First-principles data

compound	symmetry	system	theory	remark	result
orthorhombic Na2CdBr4	#65	-	SCAN+rVV10	-	V/N 28.0 Å3/atom
rhombohedral Li4SrAs2	#166	-	DFT-PBEsol	-	softest optical mode frequency at q = 0 (negative if unstable) 89.35 cm^-1
cubic Mg2Sc6N	#225	(111) facet, 20.9 Å slab	DFT (LDA)	-	DOS within ~0.2 eV of EF 1.419 states/eV per atom
tetragonal C3A	#139	(101) facet, 10.8 Å slab	vdW-DF3-opt1	-	ionization potential (IP) 5.07 eV
monoclinic Sc2MnC2	#12	(010) facet, 9.3 Å slab	SOGGA	doubtful: it includes the strain energy of another functional's geometry	surface energy per unit area 1.63 J/m2
MnNiV2O7	C2	-	DFT-r2SCAN	not the ground state	direction-averaged hole mass mh (harmonic mean) 1.858 m_e; maximum site-projected spin moment 4.139 μB; energy relative to the composition-weighted average of Ni2V2O7 and Mn2V2O7 in their C2/m forms -3.461 meV/atom
tetragonal NbPd5Ag2	#139	Au replacing Pd (AuPd) (next to 4 Ag, 2 Nb and 6 Pd), on 1 of 20 sublattice sites	DFT-r2SCAN	-	substitution energy E_sub 0.23 eV
trigonal Mo2Cr	#164	(0001) facet, 5.3 Å slab	DFT (LDA)	-	E_vac − EF 3.72 eV
tetragonal Sc5RhGa4	#123	(101) facet, 12.9 Å slab	WC	doubtful: it includes the strain energy of another functional's geometry	surface energy per unit area 1.69 J/m2
Pt3Au	Pmmm	(110) surface, 6.9 Å film	DFT-PBEsol	doubtful	DOS within ~0.2 eV of EF 1.744 states/eV per atom
K2NaLiAg4I8	P222	-	PET-OMAD-S+D3(BJ) (machine-learned potential)	-	maximum phonon frequency at Γ (simulation cell) 285.4 cm^-1
Ge7Si7C2	P1	Sn substituting for Si (site 2 of 7), 1 in 14	MS0	doubtful: it includes the strain energy of another functional's geometry	substitution energy E_sub 0.94 eV